1. barium and tungsten co-doped Hf0.5Zr0.5O2, monoclinic P21/c polymorph, 6.25% and 6.25% of cation sites respectively, zero external stress, random alloy modelled by one Hf14Zr14Ba2W2O64 SQS: HSE06 on r2SCAN+rVV10 geometries (remark: not checked against measurements) E − E_Pca2_1 -54.0 meV per formula unit
2. m-phase (P21/c) ZrO2 containing 6.25 at.% Al on a cation basis and compensating V_O on 1.56% of the O sites, with Al successively filling adjacent cation planes parallel to (001) of the polar phase, fully relaxed Zr30Al2O63 supercell: HSE06 on r2SCAN+rVV10 geometries (remark: not checked against measurements) E − E_Pca2_1 -53.9 meV per formula unit
3. zinc and molybdenum co-doped ZrO2, monoclinic P21/c polymorph, 6.25% and 6.25% of cation sites respectively, zero external stress, random alloy modelled by one Zr28Zn2Mo2O64 SQS: r²SCAN (remark: not checked against measurements) E − E_Pca2_1 -41.4 meV per formula unit
4. Ga/V-codoped ZrO2 in the antipolar Pbca phase, 3.12 cation% Ga and 3.12 cation% V, zero external stress, random alloy modelled by one Zr30GaVO64 SQS: r2SCAN+rVV10 (remark: not checked against measurements) E − E_Pca2_1 0.1 meV per formula unit
5. tetragonal (P42/nmc) ZrO2 with Sr on 6.25% of the cation sites and Ta on 12.5% of the cation sites, stress-free, one quasi-random Zr26Ta4Sr2O64 cell: r²SCAN (remark: the same calculation in r2SCAN+rVV10 missed its lab check; the tetragonal cell is distorted, and is tetragonal only on average) E − E_Pca2_1 3.1 meV per formula unit
6. tetragonal (P42/nmc) Hf0.5Zr0.5O2 with K on 6.25% of the cation sites and compensating vacancies on 4.69% of the O sites, stress-free, one quasi-random Hf15Zr15K2O61 cell: PBEsol (remark: the same calculation in r2SCAN+rVV10 missed its lab check; a more distorted form of the stress-free polar phase is lower; the tetragonal cell is distorted, and is tetragonal only on average) E − E_Pca2_1 -53.3 meV per formula unit
7. Al/Mo-codoped HfO2 in the antipolar Pbca phase, 6.25 cation% Al and 3.12 cation% Mo, zero external stress, random alloy modelled by one Hf29Al2MoO64 SQS: r2SCAN+rVV10 (remark: not checked against measurements) E − E_Pca2_1 -3.2 meV per formula unit
8. HfO2 in the tetragonal P42/nmc phase with 3.12% yttrium and 3.12% phosphorus substitution on the cation sublattice, zero external stress, random alloy modelled by one Hf30YPO64 SQS: LDA (remark: the same calculation in r2SCAN+rVV10 missed its lab check) E − E_Pca2_1 -20.4 meV per formula unit